First-principles data

At the LAK level, Al_Hf in the TiN(001)–m-HfO2(010)–TiN(001) capacitor stack with 3.7 surplus O per nm² (in monoclinic HfO2, 10.8 Å from the outermost electrode layer at interface 2, site with 7 O nearest neighbours, areal density 9.4×10¹³ cm⁻²) (remark: one site in one model; not checked against measurements) shows a formation energy at the electrode's Fermi level (against fcc Al and hcp Hf) of 2.50 eV.